Computed values

formula & symmetry & system & functional & result \\
\hline
MnTi(PO₄)₂ & P2₁/m & absolute temperature 300 K & r2SCAN+U & lattice thermal conductivity (a) 6.0 W/(m K); lattice thermal conductivity (b) 5.5 W/(m K); lattice thermal conductivity (c) 5.3 W/(m K) \\
BaLaCuS₃ & Pnma & absolute temperature 300 K & r2SCAN+rVV10 & lattice thermal conductivity 1.9 W/(m K); isotopically pure lattice thermal conductivity 1.9 W/(m K); lattice thermal conductivity in 100 nm grains 1.5 W/(m K); lattice thermal diffusivity 1.2 mm²/s; isochoric heat capacity 1.58 MJ/(m³ K); heat capacity weighted anharmonic linewidth percent of frequency 2.7 \\
ordered BeGe₀.₅Si₀.₅As₂ & I4̄ & absolute temperature 300 K & r2SCAN & lattice thermal conductivity (a) 59 W/(m K); lattice thermal conductivity (b) 59 W/(m K); lattice thermal conductivity (c) 56 W/(m K) \\
K2Si4O9 & P63/m & at 300 K & r2SCAN & lattice thermal conductivity 4.7 W/(m K); isotopically pure lattice thermal conductivity 4.7 W/(m K); lattice thermal conductivity in 100 nm grains 3.8 W/(m K); lattice thermal diffusivity 2.1 mm²/s; isochoric heat capacity 2.23 MJ/(m³ K); heat capacity weighted anharmonic linewidth percent of frequency 1.7 \\